Computed values

| Formula | Space group | Method | Result |
|---|---|---|---|
| tetragonal HfNbSn | I4mm, tetragonal | PET-OMat-S (machine-learned potential) | formation energy -0.23 eV/atom |
| orthorhombic Hg3S2Se | Immm, orthorhombic | PBEsol | volume 21.1 Å³/atom |